amorphous phase of In-Ga-Zn-O with 2:3:1 cation stoichiometry, O atom (bonded to 1 In and 2 Ga; 2.82 Å from the defect) at an O vacancy (charge +2; the missing O was bonded to 1 In and 2 Ga; nearest metals In at 2.1 Å, Ga at 2.3 Å, Ga at 2.5 Å, Ga at 2.6 Å and Ga at 3.5 Å) | HSE06 on r²SCAN geometries (remark: such values missed their lab check; a learned potential made the glass; the sign means little, as η is near 1) | C_Q(¹⁷O) 5.70 MHz
gaseous Si(iPr)Cl2, name: dichloro(isopropyl)silicon | ωB97M-V//ωB97X-D3(BJ) | adiabatic electron affinity (AEA) 2.34 eV
bare cubic TaN(100), distorted, I atom (bonded to Ta of the surface) of reacted SiH2I2 (split into H2ISi (on Ta) and I (on Ta)), coverage 0.65 per nm² | RPBE ΔSCF on r²SCAN+rVV10 geometries (remark: its lab check passed, but had no case like this; the thin slab distorts; the surface is metastable, as it has a lower form; the slab is probably too thin, so it may be 0.4 eV off; other products may be lower) | I 3d5/2 core-electron binding energy (CEBE) from E_F on a scale anchored to one measured line 619.57 eV
BHOC(CH3)(CHC(CH3)(O))* on Rh(211) | rev-vdW-DF2 (remark: a bond is so stretched that an adsorbate may be little more than its pieces; some starts fell apart, so it may be short-lived) | longest C-C bond length in the adsorbate 1.51 Å
rutile TiO2 with 2 Bi for Ti and 1 O vacancy in 12 formula units, lowest arrangement found, stress-free, space group P1, the ideal rutile cell's axes a ≤ b | LDA (remark: not checked against measurements; the rutile cell is partly reconstructed; the rutile cell can't hold a distortion that may lower it; functionals disagree on whether it's polar; undoped rutile TiO2 comes out much too soft; includes local shifts around the defects) | mean Ti polar displacement ⟨u_a⟩ 0.062 Å | mean Ti polar displacement ⟨u_b⟩ 0.075 Å | avg. Ti polar shift ∥ c 0.042 Å
hydroxylated monoclinic ZrO2(-111) surface (4.5 bridging OH/nm²), O atom (bonded to Mo; accepting an H bond from O) of intact adsorbed MoO2Cl2, adsorbed at an areal density of 0.75/nm² | PBEsol ΔSCF on r²SCAN+rVV10 geometries (remark: its lab check passed, but had no case like this; a bond of the surface opens) | O 1s core-level binding energy (CLBE, from the surface's pre-adsorption vacuum level, aligned to one measured peak) 535.68 eV | O 1s relative binding energy (substrate line set to zero) 0.85 eV
gaseous MoCpH2, name: (cyclopentadienyl)dihydridomolybdenum | PBE0-D3(BJ)//ωB97X-D3(BJ) (remark: not checked against measurements) | vertical IP 7.79 eV | adiabatic ionization energy (rearranged cation) 6.62 eV | vertical electron affinity EA_v 0.77 eV | adiabatic electron affinity (AEA) 1.07 eV | anion VDE 1.26 eV
a-Si3N4 slab terminated by NH2 (4.3 nm⁻²) and NH (4.3 nm⁻²), reaction NH2* + Si(nBu)(OH)3 → C4H11O3Si* + NH3 (Si(nBu)(OH)3 = butyltrihydroxysilane), 1.16 nm² supercell | r²SCAN+rVV10 (remark: not checked against measurements; its edge-sharing tetrahedra may be unusually reactive; one patch of a glass that a learned potential made; the slab has a lower form) | reaction energy with the products still adsorbed, referenced to the separated reactants -1.76 eV | reaction energy between isolated reactants and isolated products -1.34 eV | reaction energy for desorption of the gaseous product 0.42 eV
gas-phase dissociation ZnCl(OPh) → ZnCl + OPh | B2GP-PLYP-D3(BJ)//ωB97X-D3(BJ) (remark: not checked against measurements; spin-contaminated) | bond cleavage energy at 0 K 3.09 eV
pristine Mo(110), surface Mo atom (bonded to H and 10 Mo, and to 2 C of the adsorbate; 0.1 Å above the adsorbate-free surface's top heavy atom) beside the adsorbed product of the step Et* → CH2=CH2* + H* (earlier: Et is adsorbed alone), adsorbed at an areal density of 0.89/nm² | PBEsol ΔSCF on r²SCAN+rVV10 geometries (remark: the product may have lower forms) | Mo 3d5/2 core-electron binding energy (CEBE) from E_F on a scale anchored to one measured line 227.86 eV | Mo 3d5/2 relative binding energy (substrate line set to zero) -0.04 eV
H-covered 4H-SiC(000-1) with bilayer steps, reaction SiH2Cl2(g) + H* → SiH2Cl* + HCl(g) (exchange with a surface group; the two bonds swap partners) at a surface Si atom at a step's edge, 2.62 nm² cell | ωB97M-V//r²SCAN+rVV10 (remark: not checked against measurements) | energy of adsorption before reaction, with negative values for bound states -0.44 eV | energy of the separated products relative to the separated reactants 0.89 eV | reaction energy excluding product desorption (separated reactants to adsorbed products) 0.68 eV | energy cost of desorbing the gaseous product from the surface 0.21 eV
amorphous In-Ga-Zn oxide (In:Ga:Zn = 3:1:1), O atom (neighbours Ga at 1.88 Å (which has 4 O), In at 2.10 Å (4 O), In at 2.12 Å (5 O); 2.56 Å from the defect) at an O vacancy (charge +2; the missing O was bonded to 3 In; nearest metals In at 2.6 Å, In at 2.6 Å, In at 2.7 Å, In at 3.1 Å and In at 3.5 Å) | LAK on r²SCAN geometries (remark: such values missed their lab check; a learned potential made the glass) | C_Q(¹⁷O) 5.07 MHz | electric field gradient asymmetry parameter 0.34